## NaCrF6 (sodium chromium fluoride) (space group No. 225), lattice parameters set to NaMoF6 values
BLYP results
remark: doubtful: the average over energy may be far from the value at the Fermi level itself, and can even change the other way
average DOS within approximately ±0.2 eV of the Fermi level: 1.013 states/eV per atom

## wurtzite CdO (space group P63mc), started as wurtzite
PBEsol results
B0: 103 GPa
experimental value: CdO (Fm-3m): bulk modulus = 140 GPa

## In2Al3As4P (space group I-4m2)
PET-MAD-S 1.6 (machine-learned potential) results
remark: without LO-TO splitting
highest optical phonon frequency at Γ: 419 cm-1

## CClN (space group No. 107)
optB88-vdW results
calculated smallest valence-to-conduction band gap at the same k-point: 5.277 eV